Simulation summary

tetragonal CoNiSi4 (cobalt nickel silicide) in P4/mmm, Zn replacing Co (ZnCo), 1/4 substitution by TPSS (remark: doubtful: it includes the strain energy of another functional's geometry) -> substitution energy 3.68 eV
monoclinic Ge3SiO8 in C2/m, Al replacing Si (AlSi), 1/4 substitution by PET-OMat-S (machine-learned potential) -> substitution energy 0.47 eV
tetragonal LiFe2ZnAs2 (lithium iron zinc arsenide) in P4mm, Cu replacing Li (CuLi), 1/4 substitution by r2SCAN (remark: doubtful: it includes the strain energy of another functional's geometry) -> substitution energy 1.24 eV
orthorhombic HZO in Pban, Y replacing Zr (YZr), 1/4 substitution by PBE -> substitution energy 2.06 eV